Simulation summary

We ran LAK on r²SCAN geometries on an H atom (of a hydroxyl; nearest O at 0.974 and 2.00 Å; its O has Zn at 1.96 Å (which has 5 O), Zn at 2.11 Å (5 O), In at 2.26 Å (5 O)) at interstitial H (charge +1; as a hydroxyl; nearest metals Zn at 2.3 Å, Zn at 2.4 Å, In at 2.5 Å, Ga at 2.7 Å and Ga at 3.4 Å) in amorphous InGaZnO4 of low density (5.53 g/cm³) (remark: such values missed their lab check, which had only other elements; a learned potential made the glass) and found that its ²H quadrupole coupling C_Q (eQV_zz/h) is 0.271 MHz and its asymmetry parameter of the nuclear quadrupole interaction is 0.03. When an O atom (of a hydroxyl; neighbours Ga at 1.93 Å (which has 5 O), Zn at 2.05 Å (5 O); H at 0.988 Å; 0.99 Å from the defect) at interstitial H (charge -1; as a hydroxyl; nearest metals Ga at 2.4 Å, Ga at 2.5 Å, Zn at 2.5 Å, Ga at 2.7 Å and Ga at 2.9 Å) in amorphous gallium-zinc oxide (1:1 Ga:Zn) is calculated with LAK ΔSCF on r²SCAN geometries (remark: a learned potential made the glass; metals trap two of the electrons, and in HSE06 such forms are almost never as stable as charge +1; includes a lasting rearrangement of the glass; without the cell's charged background, about 0.2 eV higher per unit of positive charge), the O 1s XPS binding energy shift vs. the mean over O atoms in the defect-free film is 1.09 eV. We ran optB88-vdW//rev-vdW-DF2 on ring-opening reaction of cyclo[CCCHCHCHCH]* to adsorbed CCHCHCHCHC over Rh(111) (remark: the same calculation in rev-vdW-DF2 missed its lab check; the barrier may be too low, as DFT didn't follow the whole path) and found that its activation barrier relative to the adsorbed reactant is 0.84 eV. When the Langmuir-Hinshelwood step hfac* + H2O* → Hhfac* + OH* on Ir(211) (Hhfac: hexafluoroacetylacetone (enol), hfac: hexafluoroacetylacetonate) is calculated with RPBE//rev-vdW-DF2 (remark: not checked against measurements), the reaction energy with each species adsorbed separately is -0.11 eV. We ran a collision-limit estimate on CCSD(T)//PBE0-D3(BJ) on the gas-phase reaction AlMe3(py) → AlMe3 + pyridine (py: pyridine) (remark: not checked against measurements) and found that its log10 of an upper bound on the high-pressure rate constant in s⁻¹ at 200 °C is 6.2, its log10 of an upper bound on the high-pressure rate constant in s⁻¹ at 300 °C is 8.3 and its log10 of an upper bound on the high-pressure rate constant in s⁻¹ at 400 °C is 9.7. When Pca2₁ Hf0.25Zr0.75O2 with 3.12% Ce on the cation sites (zero pressure, single Zr24Hf7CeO64 SQS realization, lowest switching path found with all atoms free to move independently, 32 f.u.) is calculated with PBEsol (remark: not checked against measurements; its saddle is one of uniform reversal), the ferroelectric switching barrier is 41.0 meV per formula unit. When gaseous NbCl4(NHMe) (name: tetrachloro(methylamido)niobium) is calculated with ωB97X-D3(BJ), the length of the shortest bond between central Nb and ligand Cl is 2.284 Å, the longest center-to-ligand Nb–Cl distance is 2.326 Å, the R_Nb–N is 1.920 Å, the minimum Cl-Nb-Cl angle is 91 deg, the maximum Cl-Nb-Cl angle is 174 deg and the θ_min(Cl–Nb–N) is 87 deg. When MoI4(a) + H(a) → MoI3(a) + HI(a) on Mo5Si3(110) (Si-terminated) is calculated with harmonic transition-state theory on RPBE//rev-vdW-DF2 (remark: only an estimate, as no saddle converged), the log10 of the site-normalized forward rate constant in s⁻¹ at unit coverages, 200 °C is -4.3, the log10 of the site-normalized forward rate constant in s⁻¹ at unit coverages, 300 °C is -1.3, the log10 of the site-normalized forward rate constant in s⁻¹ at unit coverages, 400 °C is 0.8 and the base-10 logarithm of the per-site reverse rate constant in s⁻¹ at 300 °C and unit coverages is -2.8. When the reaction N(g) → N(surface) on initially bare Ni(100), after adsorbing 1.0 N per nm² (0.96 nm² cell) is calculated with rev-vdW-DF2//r²SCAN+rVV10 (remark: r2SCAN+rVV10 missed its lab check; its electronic state is in doubt), the mean ΔE_rxn from zero up to this coverage is -6.25 eV. We ran r²SCAN + Landauer transport on the asymmetric 61.9° grain boundary (1 -5 5)/(-7 -1 1) (Σ17) in A15 Mo3Al (remark: this method missed its lab check on pure metals' clean boundaries; may depend on the cell's size; may not be converged) and found that its AR is 2.87 fΩ m², its mean reflection coefficient for electrons arriving from the (1 -5 5) grain is 57.8 %, its mean reflection coefficient for electrons arriving from the (-7 -1 1) grain is 62.4 % and its ballistic Landauer conductance per unit area is 0.2093 ×10¹⁵ S/m². When the reaction O-H* + Ru(tmm)(CO)3 → O-Ru(CO)3(tmm·H)* (Ru(tmm)(CO)3 = tricarbonyl(trimethylenemethane)ruthenium) at a full inhibitor layer of bis(dimethylamino)dimethylsilane (bound by SiMe2(NMe2)2 + H* → SiC4H12N* + C2H7N; 3.1 per nm²), less one molecule per cell, on amorphous Ta2O5 surface bearing 4.7 OH groups per nm² (lateral cell area: 1.27 nm²) is calculated with r²SCAN+rVV10 (remark: not checked against measurements; from a constrained structure, not a true saddle; one patch of a glass that a learned potential made; the slab has a lower form), the apparent activation energy relative to the separated reactants is 0.69 eV, the activation barrier relative to the adsorbed state is 1.23 eV and the transition-state destabilization by the inhibitor (positive if raised), inhibited minus uninhibited surface at their respective best sites is 0.44 eV. We ran LAK on r²SCAN geometries on an O atom (bonded to 1 In and 2 Ga; 3.60 Å from the defect) at interstitial H (charge +1; as a hydroxyl; nearest metals Ga at 2.4 Å, Ga at 2.5 Å, Ga at 2.6 Å, Ga at 2.6 Å and In at 2.7 Å) in amorphous In-Ga-Zn-O (In:Ga:Zn = 1:4:1) (remark: such values missed their lab check; a learned potential made the glass) and found that its ¹⁷O quadrupolar coupling constant C_Q is 3.78 MHz. When PtO* dissociation to Pt* and O* on the Pt(111) surface is calculated with harmonic transition-state theory on optB88-vdW//rev-vdW-DF2 (remark: the same calculation in rev-vdW-DF2 missed its lab check on barriers; the barrier may be far too high, as the path may not begin at the reactant's lowest pose), the log10(kf/s⁻¹) at 200 °C is 3.5, the log10(kf/s⁻¹) at 300 °C is 5.0, the log10(kf/s⁻¹) at 400 °C is 6.1 and the base-10 logarithm of the per-site reverse rate constant in s⁻¹ at 300 °C and unit coverages is 6.2. We ran rev-vdW-DF2 on an adlayer of NO on Mo/Si-terminated tetragonal MoSi2(110) (1.25 nm² cell) (remark: at best metastable in rev-vdW-DF2; lies above a mixture of thinner and denser layers in rev-vdW-DF2) and found that its φ (coverage 11.2 nm⁻²) is 5.78 eV and its Δq_Bader per adsorbate (mean, negative for electron gain) at 11.2 nm⁻² is -0.71 e. We ran PBEsol on the band of the symmetric C-H stretch of CH3 bonded to Si (3 modes per cell) at the reacting site after the step Si-H* + SiMe3Cl → Si-SiMe3* + HCl on Si(100)-(2×1):H with one H bonded to each Si of every dimer (lateral cell size 1.2 nm²) (remark: the product may have lower forms) and found that its intensity-weighted harmonic frequency ΣI_iω_i/ΣI_i is 2941 1/cm. When rocksalt-structured AlN with substitutional Sc at a cation fraction of 41.7% (fully relaxed Al28Sc20N48 supercell, one special quasi-random structure) is calculated with HSE06 on r²SCAN+rVV10 geometries (remark: the same calculation in r2SCAN+rVV10 missed its lab check), the E − Ewz is 92.0 meV per formula unit. When perovskite-structured SrTiO3 ((110) film at -2% biaxial strain, space group Imma, pseudocubic axes a ≤ b) is calculated with LDA (remark: the same calculation in r2SCAN+rVV10 missed its lab check; functionals disagree on whether it's polar; r2SCAN+rVV10 missed a lab check of how strain shifts anatase's soft mode; omits the quantum motion that keeps real SrTiO3 non-polar), the a-axis soft-mode frequency is 77 1/cm, the frequency of the soft mode polarized along b is 77 1/cm, the soft-mode frequency along the c axis is 154 1/cm, the fraction of the a-axis ionic permittivity due to the soft mode is 0.17, the soft-mode fraction of the ionic dielectric constant along b is 0.82 and the Δε_soft/ε_ion along c is 0.76. When the reaction N(surface) + 3/2 Br2(g) → 3 Br(surface) + 1/2 N2(g) on initially bare AlN(10-10), after replacing 4.3 N per nm² by 3 Br each (0.93 nm² cell) is calculated with rev-vdW-DF2//r²SCAN+rVV10 (remark: not checked against measurements; a rebuilt layer, which a real surface needn't reach), the mean ΔE_rxn from zero up to this coverage is -3.45 eV. We ran ωB97M-V//ωB97X-D3(BJ) on the gas-phase dissociation AlCl3(PH3)⁺ (in loosely held pieces) → AlCl3 + PH3⁺ (remark: not checked against measurements; DFT may falsely share the charge between the ion's pieces) and found that its ΔE_diss(0 K) is 0.66 eV. We ran r²SCAN on HSE06 geometries on the (H_i + Fe_Ga) complex in alpha-gallium(III) nitride (charge +1, spin 5/2, about C3v symmetry, nucleus: Ga with 4 N at 1.93 to 2.08 Å, 4.29 Å from the atom with the most spin) and found that its e²qQ/h for ⁶⁹Ga is 30.2 MHz and its atomic spin population (Voronoi partitioning) is 0.022 electrons. We ran r2SCAN on an In atom (bonded to 6 O; 3.69 Å from the defect) at interstitial H (charge +1; as a hydroxyl; nearest metals In at 2.7 Å, In at 2.8 Å, In at 2.8 Å, Ga at 3.0 Å and In at 3.2 Å) in amorphous In-Ga oxide (In:Ga = 3:1) (remark: not checked against measurements; a learned potential made the glass; includes a lasting rearrangement of the glass; without the cell's charged background, about 0.2 eV higher per unit of positive charge; with the core hole its sign may differ) and found that its initial-state chemical shift of the In 1s binding energy from its mean in the defect-free film is -0.27 eV and its initial-state indium 1s core-electron binding energy minus that of the same atom without the defect is 0.03 eV. When a C atom (bonded to 3 H and Si; one of 3 alike) of intact adsorbed trimethyl(pyrrolidino)silane on amorphous HfO2 with 6.7 OH per nm² (coverage 0.84 per nm²) is calculated with PBEsol ΔSCF on r²SCAN+rVV10 geometries (remark: not checked against measurements; one small patch, and a learned potential made the glass), the core-level C 1s binding-energy shift (relative to C bonded to 3 H and Si in gaseous SiMe3(NC4H8)) is -0.61 eV. We ran r²SCAN+rVV10+SOC on isolated Pd adatom on an unsupported 1T-HfS2 monolayer (remark: depends on the cell's size; such values missed their lab check) and found that its (+2/+1) charge transition level above the VBM is -0.46 eV, its (+2/+1) charge transition level below the CBM is 2.02 eV and its ε(+2/+1) − E_vac is -7.10 eV. When the reaction N-H* + Hf(NMe2)4 → N-Hf(NMe2)3* + HNMe2 (Hf(NMe2)4 = tetrakis(dimethylamido)hafnium) on NH2/OH/NH-terminated amorphous Si2N2O (1.7, 3.4 and 3.4 groups/nm², respectively) (lateral cell area: 1.18 nm²) is calculated with rev-vdW-DF2//r²SCAN+rVV10 (remark: not checked against measurements; its edge-sharing tetrahedra may be unusually reactive; one patch of a glass that a learned potential made; the slab has a lower form), the ΔE, separated reactants → adsorbed products is -1.41 eV, the net reaction energy with reactants and products at infinite separation is -1.08 eV and the reaction energy for desorption of the gaseous product is 0.33 eV. When an I atom (bonded to 3 Cu of the surface; one of 4 alike) of reacted GeI4 (split into GeI (on Cu) and 3 × I (on Cu)) on pristine Cu(111) (at a coverage of 1.14/nm²) is calculated with r²SCAN+rVV10 (remark: other products may be lower), the distance from I to the nearest surface Cu atom is 2.64 Å, the longest I–Cu(surf) bond length is 2.67 Å and the Δz above the uppermost heavy atom of the adsorbate-free surface is 2.2 Å. We ran r²SCAN on r²SCAN+rVV10 geometries on a surface O atom (bonded to 2 Al, and to Ti of the adsorbate; 1.8 Å below the adsorbate-free surface's top heavy atom) beside intact adsorbed TiBr4 on amorphous Al2O3 bearing 7.2 OH groups per square nanometer (at a coverage of 0.90/nm²) (remark: one small patch, and a learned potential made the glass; the surface is metastable, as it has a lower form; partly dissociated, with a bond stretched by over 18%; a bond of the surface opens) and found that its ground-state partial charge on O from Bader analysis is -1.50 e and its Bader charge on O in the core-hole state, including the charge of the hole is -0.90 e. When a single Ne atom on a freestanding 1H-MoS2 monolayer with one S vacancy in the top surface (in its physisorption well on the upper side) is calculated with r²SCAN+rVV10, the net spin moment is 0.00 μ_B. When F⁺ elimination from CF3COF⁺ in vacuum to yield CF2CFO (parent molecule: trifluoroacetyl fluoride) is calculated with ωB97M-V//ωB97X-D3(BJ) (remark: not checked against measurements), the ΔE_diss(0 K) is 10.16 eV. When solid Rh(cod)(C5H6B) (C5H6B has SMILES B1C=CC=C[CH-]1) (molecular crystal, space group P21/c, 4 formula units per primitive cell, an ordered model of a disordered crystal) is calculated with r²SCAN-D4//rev-vdW-DF2 (remark: the same calculation in rev-vdW-DF2 missed its lab check on differences between like compounds; the crystal's bond lengths may be wrong, to judge by measurements), the energy of sublimation in the static-lattice approximation is 93.3 kJ mol⁻¹, the estimated sublimation enthalpy ΔH_sub at 298 K (static ΔE_sub − 2RT) is 88.4 kJ mol⁻¹ and the DFT-D4 dispersion term in the electronic sublimation energy is 64.8 kJ mol⁻¹. We ran HSE06 ΔSCF on r²SCAN geometries on an O atom (of a hydroxyl; neighbours In at 2.23 Å (which has 5 O), In at 2.27 Å (6 O), In at 2.43 Å (6 O); H at 0.980 Å; 0.98 Å from the defect) at an O vacancy holding two H (charge +2; as one H on metal and a hydroxyl; the missing O was bonded to 2 In and 1 Ga; nearest metals Ga at 1.9 Å, In at 2.3 Å, In at 2.3 Å, Ga at 3.6 Å and In at 3.7 Å) in amorphous indium-gallium oxide (1:1 In:Ga) (remark: a learned potential made the glass; without the cell's charged background, about 0.2 eV higher per unit of positive charge) and found that its O 1s XPS binding energy shift vs. the mean over O atoms in the defect-free film is 1.48 eV. We ran B2GP-PLYP-D3(BJ)//ωB97X-D3(BJ) on the gas-phase dissociative electron attachment e⁻ + YMeCl2 → YCl2 + CH3⁻ (remark: not checked against measurements) and found that its thermodynamic energy threshold E_thr at 0 K is 2.83 eV. When interstitial Ge in zinc-blende SiGe [F-43m] (an ordered alloy, net spin 0 μB at charge +2 and 1 μB at charge +1) is calculated with HISS (remark: one charge is never the lowest (negative U); such values missed their lab check), the emission FWHM at 0 K for electron capture in charge state +2 is 0.09 eV and the 0 K emission peak width (FWHM) for capture of a VBM hole by the +1 charge state is 0.11 eV.